{"compound": "rutile VO2", "space_group": "P42/mnm", "method": "DFT-PBE", "density of electronic states g(E) within roughly 0.4 eV on either side of the Fermi level [states/eV per atom]": 0.500, "DOS spin polarization near EF [%]": 86.36, "largest on-site spin moment [μ_B]": 1.022}
{"compound": "NaBa3N", "space_group": "P63/mmc", "system": "O substituting for N, 1 in 6", "method": "DFT-r2SCAN", "remark": "doubtful: the average over energy may be far from the value at the Fermi level itself, and can even change the other way", "density of electronic states g(E) within roughly 0.4 eV on either side of the Fermi level [states/eV per atom]": 0.739}
{"compound": "rhombohedral Au4Cu intermetallic", "space_group": "R-3m", "system": "Pt_Au defect (next to 12 Au), 1 out of 28", "method": "DFT-PBE", "density of electronic states g(E) within roughly 0.4 eV on either side of the Fermi level [states/eV per atom]": 0.310}
{"compound": "monoclinic tantalum niobium carbide TaNbC", "space_group": "Cm", "method": "DFT-PBE", "density of electronic states g(E) within roughly 0.4 eV on either side of the Fermi level [states/eV per atom]": 0.435}
{"compound": "hexagonal GeSb2Te4", "system": "Te_Ge⁰ defect, 28-atom supercell", "method": "optB88-vdW", "density of electronic states g(E) within roughly 0.4 eV on either side of the Fermi level [states/eV per atom]": 0.500}
{"compound": "tetragonal ordered Zr0.5Ti0.5N", "space_group": "P4/mmm", "system": "P_N defect (next to 2 Ti and 4 Zr), 1 out of 16", "method": "DFT-PBE", "density of electronic states g(E) within roughly 0.4 eV on either side of the Fermi level [states/eV per atom]": 0.440}
{"compound": "orthorhombic hafnium vanadium niobium nitride Hf2VNbN4", "space_group": "Pmm2", "method": "DFT-r2SCAN", "density of electronic states g(E) within roughly 0.4 eV on either side of the Fermi level [states/eV per atom]": 0.397}
{"compound": "η-Sn4Au", "space_group": "Ccce", "method": "DFT-PBEsol", "density of electronic states g(E) within roughly 0.4 eV on either side of the Fermi level [states/eV per atom]": 0.402}
{"compound": "HfTaC2", "space_group": "P4/mmm", "system": "neutral C vacancy (next to 4 Hf and 2 Ta), 32-atom cell", "method": "DFT-PBEsol", "density of electronic states g(E) within roughly 0.4 eV on either side of the Fermi level [states/eV per atom]": 0.267}
{"compound": "hexagonal MoRu intermetallic", "space_group": "P-6m2", "system": "Ru_Mo⁰ defect, 36-atom supercell", "method": "DFT-PBE", "density of electronic states g(E) within roughly 0.4 eV on either side of the Fermi level [states/eV per atom]": 0.943}
{"compound": "NbMoS4", "space_group": "Pmma", "method": "rev-vdW-DF2", "remark": "doubtful", "density of electronic states g(E) within roughly 0.4 eV on either side of the Fermi level [states/eV per atom]": 0.460}
{"compound": "orthorhombic ordered Mo0.5W0.5Si2", "space_group": "Cmmm", "system": "Mo_W⁰ defect, 36-atom supercell", "method": "DFT (LDA)", "density of electronic states g(E) within roughly 0.4 eV on either side of the Fermi level [states/eV per atom]": 0.127}